Simulation summary

[r2SCAN+D3(BJ)+SOC] K2TaSnO6 in Fm-3m, Sb substituting for Sn, 1 in 4: DOS near EF (about ±0.4 eV) = 0.422 states/eV per atom
[hybrid DFT (HSE06)] Au₂AgSn in P4/mmm: DOS near EF (about ±0.4 eV) = 0.261 states/eV per atom
[r2SCAN+D3(BJ)+SOC] B2 PdCu in Pm-3m, Na substituting for Pd, 1 in 16 (remark: doubtful: the average over energy may be far from the value at the Fermi level itself, and can even change the other way): DOS near EF (about ±0.4 eV) = 0.646 states/eV per atom
[optB88-vdW] Ti₂NiB₂ in P4/mbm, Pd on the Ni site, 1 in every 8 substituted: DOS near EF (about ±0.4 eV) = 0.632 states/eV per atom
[DFT (r2SCAN)] Hf₄ZnInC₂ in P-6m2, neutral Zn on the Hf site (site 1 of 2), 32-site supercell: DOS near EF (about ±0.4 eV) = 0.451 states/eV per atom
[DFT (LDA)] Zr₃W₃N₄ in C2, neutral W monovacancy (site 1 of 2), 30-site supercell: DOS near EF (about ±0.4 eV) = 0.385 states/eV per atom
[DFT (PBEsol)] CoCrP2 in P21/m, Fe substituting for Co, 25% Fe: DOS near EF (about ±0.4 eV) = 0.725 states/eV per atom
[rVV10] VTe₂ in P-6m2: DOS near EF (about ±0.4 eV) = 0.616 states/eV per atom, spin polarisation of the electronic states near the Fermi level = -11.87 %, max. atomic spin moment ms = 1.012 μB
[SOGGA] TaRh₂Ga in P4/mmm: DOS near EF (about ±0.4 eV) = 0.478 states/eV per atom
[HSE12s] NbCrN in P4/nmm, Pb on the Nb site, 1 in every 8 substituted: DOS near EF (about ±0.4 eV) = 0.292 states/eV per atom
[DFT (PBEsol)] TaVRuAl in F-43m, neutral vanadium on the Ru site, 32-site supercell (remark: doubtful: the moment doesn't fit the electron count, so bands are partly filled on this k-mesh): DOS near EF (about ±0.4 eV) = 0.486 states/eV per atom, spin polarisation of the electronic states near the Fermi level = -0.32 %, total spin moment per cell = 19.93 μB, max. atomic spin moment ms = 1.891 μB
[r2SCAN+rVV10+SOC] Zr8Al2C3N3 in P-3m1: DOS near EF (about ±0.4 eV) = 0.266 states/eV per atom
[r2SCAN+SOC] Pd₂AgSn₄ in R-3m, As on the Sn site (10-fold site), 1 in every 16 substituted: DOS near EF (about ±0.4 eV) = 0.367 states/eV per atom
[DFT (r2SCAN)] A15 Cr₃Si: DOS near EF (about ±0.4 eV) = 0.647 states/eV per atom
[vdW-DF-cx] ScAgCuAl in F-43m: DOS near EF (about ±0.4 eV) = 0.408 states/eV per atom
[DFT (PBEsol)] D022 MoNi₃, neutral Ni monovacancy (site 1 of 2), 36-site supercell: DOS near EF (about ±0.4 eV) = 0.824 states/eV per atom
[r2SCAN+SOC] Ta₄Mo₅ in I4/mmm: DOS near EF (about ±0.4 eV) = 0.657 states/eV per atom
[DFT (PBEsol)] Sc3Te4 in Cmmm, neutral Te-on-Sc antisite (site 2 of 2), 28-atom cell: DOS near EF (about ±0.4 eV) = 0.242 states/eV per atom
[vdW-DF3-opt1] ScRhGaAl4 in P4/mmm: DOS near EF (about ±0.4 eV) = 0.293 states/eV per atom
[hybrid DFT (HSE06)] CrCo₂GaC in P4/mmm, neutral Ga on the Co site, 30-site supercell (remark: doubtful: the cells may be in different spin or electronic states, so their differences needn't come from the stated change): DOS near EF (about ±0.4 eV) = 0.270 states/eV per atom, spin polarisation of the electronic states near the Fermi level = -21.12 %, total spin moment per cell = 25.98 μB
[HSE12s] Mg5Sc6Al in Cmmm, neutral Sc vacancy (next to 2 Al, 6 Mg and 6 Sc), 36-atom cell: DOS near EF (about ±0.4 eV) = 0.747 states/eV per atom
[DFT (PBEsol)] Y4Au5In in P4/mmm, neutral Y-on-Au antisite (next to 6 Au and 8 Y), 40-atom cell (remark: doubtful: the average over energy may be far from the value at the Fermi level itself, and can even change the other way): DOS near EF (about ±0.4 eV) = 0.707 states/eV per atom
[r2SCAN+D3(BJ)] Au₅Ag₆Ga in C2/m, neutral Ag on the Au site (next to 6 Ag, 4 Au and 2 Ga), 36-site supercell: DOS near EF (about ±0.4 eV) = 0.270 states/eV per atom
[hybrid DFT (HSE06)] YRhZn in P31m, neutral Zn-on-Y antisite, 27-atom cell: DOS near EF (about ±0.4 eV) = 0.390 states/eV per atom